Simulation summary

Q: What does r2SCAN+U+rVV10 give for Mo3Ni2O11 in P-1?
A: The net magnetic moment μ is 0.0 μB/atom.

Task: estimate the the study of a magnetic slab (r2SCAN) result for TiFeCo2Sb2 in P-4m2.
Answer: calculated bandgap Eg of the non-metallic spin channel at the surface 0.21 eV

Task: estimate the r2SCAN+U result for CaNaO6ScW in P21.
Answer: modulus of elasticity in shear 88 GPa and tensile modulus 219 GPa

Q: What does r²SCAN give for the (100) facet of AlB2Co5Zr2 in P4/mbm?
A: The surface formation energy is 2.6 J m⁻².

Q: What does r²SCAN give for B6Co21Ga2 in Fm-3m?
A: The V/N is 10 Å^3/atom.

Task: estimate the r²SCAN result for HfZrAl2C2N2 in R-3m.
Answer: calculated energy band gap 0.2 eV

Q: What does r²SCAN give for CoGeMn in Ima2?
A: The V/N is 13 Å^3/atom.

Q: What does r²SCAN give for O3RaTa in Pm-3m?
A: The modulus of elasticity in shear is 104 GPa and the tensile modulus is 265 GPa.

Task: estimate the r²SCAN result for the (11-20) facet of Ac2GeMgO6 in R-3.
Answer: surface formation energy 1.4 J m⁻²

Task: estimate the r²SCAN result for BF16Mg6Rb in P21/m.
Answer: B0 48 GPa

Q: What does r²SCAN give for the (10-10) facet of La6Rh5 in P-31m?
A: The E_vac − EF is 2.5 eV.

Task: estimate the r²SCAN result for Ru2VY in Fm-3m.
Answer: V/N 16 Å^3/atom

Task: estimate the GGA-PBEsol result for B5Hf2PbZr in P-6m2.
Answer: net magnetic moment μ 0.0 μB/atom

Q: What does r²SCAN give for Ir7Ti in Fm-3m?
A: The modulus of elasticity in shear is 225 GPa and the tensile modulus is 555 GPa.

Task: estimate the r²SCAN result for Al2LiMg2PTe4 in Cc.
Answer: E_f -0.8 eV atom⁻¹

Q: What does GGA-PBEsol give for Si2TaTi in P21/m?
A: The B0 is 185 GPa.

Q: What does HSE give for Ca7Cu8NiO16 in Amm2?
A: The E_f is -1.7 eV atom⁻¹.

Q: What does GGA-PBEsol give for the (11-1) facet of Lu8O11 in Cc?
A: The surface formation energy is 1.2 J m⁻².

Q: What does r2SCAN+rVV10 give for I3OPa in Cmcm?
A: The modulus of elasticity in shear is 15 GPa and the tensile modulus is 39 GPa.

Task: estimate the r²SCAN result for the (010) facet of PbPt3Sb2 in Cmcm.
Answer: surface formation energy 0.7 J m⁻²

Task: estimate the HSE result for titania (TiO2) in C2/m.
Answer: calculated minimum direct energy gap 4.01 eV
In the lab, TiO2 (anatase, I41/amd) shows a smallest direct gap of 3.5 eV.

Task: estimate the r²SCAN result for CsPt8Si8 in P-1.
Answer: B0 130 GPa

Task: estimate the r2SCAN+rVV10 result for the (1-10) facet of Al6MgNaTe10 in P1.
Answer: surface formation energy 0.3 J m⁻²

Q: What does r²SCAN give for As11Ga9Mg3 in R3m?
A: The V/N is 23 Å^3/atom.

Task: estimate the r²SCAN result for BaTi30Mo6N39 in P-31m.
Answer: V/N 10 Å^3/atom

Q: What does r²SCAN give for the (301) surface of NiIrP6 in Pn-3?
A: The surface formation energy is 1.2 J m⁻².

Q: What does r²SCAN give for MnGaO3 in P-1?
A: The maximum on-site magnetic moment is 3.19 Bohr magnetons, the magnetization is 0.00 T and the energy by which FM order is favored over the best competing order is -26.5 meV per magnetic atom.

Q: What does GGA-PBEsol give for Y3Sc2Ga3O12 in Ia-3d?
A: The weighted surface energy of the Wulff shape is 1.49 J m⁻², the Wulff shape flatness is 1, the elongation of the equilibrium morphology is 1, the equilibrium crystal shape (ECS) sphericity Ψ is 0.95 and the 5 nm particle formation energy is -2.916 eV atom⁻¹.

Task: estimate the r2SCAN+rVV10 result for AsInSe3 in R-3.
Answer: modulus of elasticity in shear 20 GPa and tensile modulus 49 GPa

Task: estimate the HSE result for Ge2OS in R-3.
Answer: V/N 24 Å^3/atom

Q: What does r²SCAN give for NaO6PaSrZr in Pc?
A: The density is 6.12 g/cm3, the E_hull (compound itself excluded from the hull) is 54 meV/atom and the cohesive energy (E_coh) is 6.62 eV atom⁻¹.

Q: What does r²SCAN give for the (10-10) surface of W3Mo3Al2 in R32?
A: The E_vac − EF is 4.4 eV.